DFT results

[HSE06 hybrid DFT] half-Heusler ScPtSb (F-43m, No. 216): calculated Eg = 0.95 eV
[r2SCAN+D3(BJ)] SbP3O4F4 (P1), on the lattice of AsP3O4F4 (remark: without LO-TO splitting): top zone-centre optical mode = 953 cm-1
[DFT (PBEsol)] NbCo2 (Immm, No. 71): electronic density of states near the Fermi level (within about 0.4 eV) = 1.337 states/eV per atom, spin polarization near the Fermi level = -36.96 %, max. Γ phonon freq. (computed cell) = 281.6 cm-1, largest local magnetic moment (spin contribution) = 0.876 Bohr magnetons
[WC] hcp Ni (P63/mmc): magnetic moment = 0.63 μB per atom [experimental value: Ni (fcc, Fm-3m): saturation moment per atom 0.61 μB (0 K)]
[DFT (PBEsol)] LiNbRhTl (F-43m, No. 216): C44 = 79.22 GPa, polycrystalline Poisson's ratio ν (Hill average) = 0.330, polycrystalline longitudinal sound velocity = 4.606 km s⁻¹, isotropic aggregate VS = 2.318 km s⁻¹, Debye temperature from elastic wave velocities = 308.8 K
[r2SCAN meta-GGA] Hg2ZnSe2Te (I-4m2, No. 119): cell volume per atom = 28.9 Å3/atom
[DFT (PBEsol)] Mg2Cd4TeSSe4 (C2/m, No. 12), -0.75% biaxial strain in the (001) plane: E(ε) − E(0) = 0.903 meV/atom, average in-plane stress (σxx + σyy)/2 (tensile > 0) = -0.883 GPa
[vdW-DF2] LaNi2PC (Cmcm, No. 63): electronic density of states near the Fermi level (within about 0.2 eV) = 0.859 states/eV per atom